r2SCAN meta-GGA predicts that orthorhombic TiSi<sub>2</sub> (titanium disilicide) in Fddd (C54, lattice parameters b < a < c, under purely uniaxial tensile stress in the [010] direction) has a shortest interatomic distance d(Ti–Si) at the highest stress for pairs that were neighbours before straining of 2.59 angstrom, a length of the longest original Ti–Si bond at the stress maximum of 3.19 angstrom, a min. Si-Si distance at max. stress (neighbors defined at zero strain) of 2.61 angstrom and a longest Si–Si bond length at peak stress (bonds as defined in the unstrained crystal) of 3.16 angstrom.